First-principles data

With PET-OMat-S (machine-learned potential), we obtain for Al4Cr [I4/m] a Hill-averaged shear modulus G_H of 48.36 GPa, a VRH Young's modulus of 124.8 GPa, a single-crystal elastic constant C11 of 173.9 GPa, a single-crystal elastic constant C12 of 64.37 GPa, a single-crystal elastic constant C13 of 85.95 GPa and a single-crystal elastic constant C33 of 100.9 GPa.
Calculations on Co3MoW2 [Pmm2] (+2.4% biaxial strain in the (010) plane, other dimensions held) with DFT-PBEsol yield a density of states N(E) averaged over approximately E_F ± 0.2 eV of 1.201 states/eV per atom, a total energy per atom referenced to zero strain of 26.78 meV per atom and an average in-plane stress (σ_xx + σ_yy)/2 (tensile > 0) of 13.12 GPa.
Calculations on FeMn3Hf2 [R-3m] (+0.75% biaxial strain in the (10-10) plane) with DFT-PBEsol yield a cell volume per atom of 14 Å³/atom.
With DFT-r2SCAN, we obtain for an atomically thin sheet of vanadium oxymonochloride (+1.2% biaxial strain in its plane) an ionization potential of 5.8 eV.